Computed values

With PBEsol ΔSCF on r²SCAN+rVV10 geometries, we obtain for a surface Al atom (bonded to 9 Al, and to Si of the adsorbate; 0.1 Å above the adsorbate-free surface's top heavy atom) beside the adsorbed product of the step SiCl4 → SiCl3* + Cl* on bare Al(111) surface (coverage 0.91 per nm²) (remark: its lab check passed, but had no case like this; the product may have lower forms) a BE(Al 2p3/2) relative to the Fermi edge with single-line experimental calibration of 72.60 eV and a XPS chemical shift of Al 2p3/2 from the substrate component of -0.04 eV.

Calculations on a surface Al atom (bonded to 3 N, and to Cl of the adsorbate; level with the adsorbate-free surface's top heavy atom; Al-N 1.78 to 1.90 Å, Al-adsorbate Cl 2.29 Å; one of 2 alike) beside intact adsorbed TaCl5 on bare AlN(10-10) (coverage 1.08 per nm²) with PBEsol ΔSCF on r²SCAN+rVV10 geometries (remark: its lab check passed, but had no case like this; partly dissociated, with a bond stretched by over 18%; its calibration, in a metal, may not carry over; at best metastable, as a reacted form is lower) yield an Al 2p3/2 BE (vs. E_vac of the adsorbate-free surface, one-point calibration to experiment) of 77.81 eV.

With r²SCAN ΔSCF on r²SCAN+rVV10 geometries, we obtain for an Al atom (in CH4Al; bonded to H and C, and to 2 O of the surface) of the adsorbed product of the step O-AlMe(OiPr)* → O-AlHMe* + Me2C=O (earlier: AlMe2(OiPr) monomer binds at O-H and loses Me as CH4) on α-cristobalite SiO₂(101) with 4.9 Q³ silanols/nm² (coverage 0.61 per nm²) (remark: its lab check passed, but had no case like this; its calibration, in a metal, may not carry over; the product may have lower forms) an Al 2p3/2 BE (vs. E_vac of the adsorbate-free surface, one-point calibration to experiment) of 79.33 eV.

Calculations on a surface Al atom (bonded to F and 3 O; 1.6 Å below the adsorbate-free surface's top heavy atom) beside intact adsorbed AlMe2(OiPr) on F/a-Al₂O₃ at 7.2 F atoms nm⁻² (coverage 0.90 per nm²) with HSE06 ΔSCF on r²SCAN+rVV10 geometries (remark: its lab check passed, but had no case like this; one small patch, and a learned potential made the glass; the surface is metastable, as it has a lower form; its calibration, in a metal, may not carry over; a bond of the surface opens) yield an Al 2p3/2 BE (vs. E_vac of the adsorbate-free surface, one-point calibration to experiment) of 81.09 eV.

Calculations on an Al atom (bonded to 3 Cl, and to N of the surface) of intact adsorbed AlCl3 on TiN(111) with a full NH adlayer extending the nitrogen sublattice (coverage 1.08 per nm²) with PBEsol ΔSCF on r²SCAN+rVV10 geometries (remark: its lab check passed, but had no case like this; an idealized termination; its calibration, in a metal, may not carry over; a bond of the surface opens) yield a BE(Al 2p3/2) relative to the Fermi edge with single-line experimental calibration of 74.30 eV.

Calculations on an Al atom (bonded to 3 Cl, and to 2 O of the surface) of intact adsorbed AlCl3 on OH-terminated m-ZrO₂(-111) (4.5 bridging OH nm⁻²) (coverage 0.75 per nm²) with PBEsol ΔSCF on r²SCAN+rVV10 geometries (remark: its lab check passed, but had no case like this; its calibration, in a metal, may not carry over; a bond of the surface opens) yield an Al 2p3/2 BE (vs. E_vac of the adsorbate-free surface, one-point calibration to experiment) of 79.03 eV.

With HSE06 ΔSCF on r²SCAN+rVV10 geometries, we obtain for an Al atom (in C3H7AlO; bonded to O, and to 3 O of the surface) of the adsorbed product of the step O-H* + O-AlMe(OiPr)* → (O)2Al(OiPr)* + CH4 (earlier: AlMe2(OiPr) monomer binds at O-H and loses Me as CH4) on (0001) face of hexagonal-phase La₂O₃ after hydroxylation, with OH at an areal density of 10.0 nm⁻² (coverage 0.83 per nm²) (remark: its lab check passed, but had no case like this; one of several forms of this termination; the surface is metastable, as it has a lower form; its calibration, in a metal, may not carry over; the product may have lower forms; a little less sure, as it converged slowly) an Al 2p3/2 BE (vs. E_vac of the adsorbate-free surface, one-point calibration to experiment) of 76.54 eV.

With r²SCAN ΔSCF on r²SCAN+rVV10 geometries, we obtain for an Al atom (in C4H10AlO; bonded to O and C, and to Ge of the surface) of the adsorbed product of the step Ge-H* + AlMe2(OiPr) → Ge-AlMe(OiPr)* + CH4 on (2×1)-reconstructed Ge(100) surface with each dimer atom capped by one H (coverage 0.78 per nm²) (remark: its lab check passed, but had no case like this; its calibration, in a metal, may not carry over; the product may have lower forms) an Al 2p3/2 BE (vs. E_vac of the adsorbate-free surface, one-point calibration to experiment) of 78.13 eV.

Calculations on an Al atom (bonded to 3 C, and to O of the surface) of intact adsorbed AlMe3 on HfO₂(001) (monoclinic, clean surface) (coverage 0.95 per nm²) with HSE06 ΔSCF on r²SCAN+rVV10 geometries (remark: its lab check passed, but had no case like this; the surface is metastable, as it has a lower form; its calibration, in a metal, may not carry over; at best metastable, as a reacted form is lower) yield an Al 2p3/2 BE (vs. E_vac of the adsorbate-free surface, one-point calibration to experiment) of 78.18 eV.

Calculations on an Al atom (bonded to 3 H and N, and to 3 Cu of the surface) of intact adsorbed AlH3(NEtMe2) on bare Cu(111) surface (coverage 1.14 per nm²) with RPBE ΔSCF on r²SCAN+rVV10 geometries (remark: its lab check passed, but had no case like this; its calibration, in a metal, may not carry over; at best metastable, as a reacted form is lower) yield a BE(Al 2p3/2) relative to the Fermi edge with single-line experimental calibration of 73.33 eV.

Calculations on a surface Al atom (bonded to 6 Ni and 2 Al, and to Cl of the adsorbate; 0.1 Å above the adsorbate-free surface's top heavy atom; one of 4 alike) beside intact adsorbed NbCl5 on clean NiAl(110) (coverage 1.08 per nm²) with r²SCAN ΔSCF on r²SCAN+rVV10 geometries (remark: its lab check passed, but had no case like this; its calibration, in a metal, may not carry over) yield a BE(Al 2p3/2) relative to the Fermi edge with single-line experimental calibration of 72.81 eV.

Calculations on an Al atom (bonded to 3 N, and to 3 Rh of the surface) of intact adsorbed Al(NMe2)3 on bare Rh(111) surface (coverage 1.01 per nm²) with PBEsol ΔSCF on r²SCAN+rVV10 geometries (remark: its lab check passed, but had no case like this; its calibration, in a metal, may not carry over) yield a BE(Al 2p3/2) relative to the Fermi edge with single-line experimental calibration of 73.24 eV.